Task: estimate the r2SCAN result for Co replacing Mo in MoC [P-6m2, no. 187].
Answer: Bader charge of Co 0.55 e, magnetic moment of Co 0.0 μB, relaxation volume -3.7 Å³, shortest Co-C distance 2.18 Å and shortest Co-Mo distance 2.78 Å

Q: What does r2SCAN give for Co substituting for Sc at the (111) antiphase boundary in Al3Sc [Pm-3m, no. 221] (with a shift of 1/2[1-10])?
A: The Bader charge of Co (on the site nearest the fault plane) is -1.31 e, the distance from Co to its nearest atom (on the site nearest the fault plane) is 2.527 Å, the Bader charge of Co (far from the fault) is -2.21 e, the distance from Co to its nearest atom (far from the fault) is 2.404 Å and the relaxation volume (far from the fault) is -7.6 Å³.

Task: estimate the r2SCAN on r2SCAN+rVV10 geometries result for a Co atom (bonded to 5 C and Co) of intact adsorbed dicobalt hexacarbonyl tert-butylacetylene on Ir(111)-(2×2)-O (θ = 1/4, fcc sites) (coverage 0.98 per nm²) (remark: at best metastable, as a reacted form is lower).
Answer: Bader charge of Co (ground state) 0.58 e, Bader charge of Co (with the core hole, counting its charge) 0.41 e and adsorbate's gain of Bader electrons with the core hole (which overstates the charge transfer) 0.88

Q: What does r2SCAN give for interstitially incorporated Co in H-containing amorphous SiOCN (11% H) (charge +1, mean over cells) (remark: the glass is a bond-switching model)?
A: The Bader charge of Co (at the start of migration) is 0.71 e, the net spin moment (at the start of migration) is 2 μB, the distance from Co to its nearest atom (at the start of migration) is 2.03 Å and the strain energy of the glass (at the start of migration) is 0.93 eV.

Q: What does r2SCAN on r2SCAN+rVV10 geometries give for a surface Co atom (bonded to 7 Si, and to S of the adsorbate; 0.4 Å below the adsorbate-free surface's top heavy atom) beside reacted SF4 (split into FS (on Co and Si) and 3 × F (on Si)) on uncovered (111) face of CoSi2 with a terminal silicon–cobalt–silicon trilayer (coverage 0.91 per nm²) (remark: other products may be lower)?
A: The Bader charge of Co (ground state) is -0.83 e and the Bader charge of Co (with the core hole, counting its charge) is -0.58 e.

Task: estimate the r2SCAN on r2SCAN+rVV10 geometries result for a surface Co atom (bonded to 9 Co, and to C of the adsorbate; level with the adsorbate-free surface's top heavy atom; one of 3 alike) beside the adsorbed product of the step SiMe3* → SiMe2* + Me* (earlier: SiMe3(NMe2) dissociates at its bond to NMe2) on pristine Co(0001) (coverage 1.19 per nm²) (remark: the product may have lower forms).
Answer: Bader charge of Co (ground state) 0.10 e, Bader charge of Co (with the core hole, counting its charge) -0.01 e, local spin moment of Co (ground state) 1.79 μB and local spin moment of Co (with the core hole) 0.47 μB

Task: estimate the r2SCAN result for cobalt interstitial in amorphous CaMgSi2O6 (charge +2, mean over cells) (remark: a learned potential made the glass).
Answer: Bader charge of Co (at the transition state of migration) 1.29 e, net spin moment (at the transition state of migration) 3 μB, distance from Co to its nearest atom (at the transition state of migration) 1.81 Å and strain energy of the glass (at the transition state of migration) 3.42 eV

Q: What does r2SCAN give for an extra Co atom in amorphous Al2O3 (charge 0, mean over cells) (remark: a learned potential made the glass)?
A: The Bader charge of Co (at the start of migration) is 0.07 e, the net spin moment (at the start of migration) is 1.5 μB, the distance from Co to its nearest atom (at the start of migration) is 1.92 Å and the strain energy of the glass (at the start of migration) is 2.36 eV.

Q: What does r2SCAN give for cobalt interstitial in amorphous Si3N4 (charge +1, mean over cells' lowest sites) (remark: a learned potential made the glass; the guest binds to a flaw of the glass in some cells)?
A: The Bader charge of Co is 0.73 e and the net spin moment is 2 μB.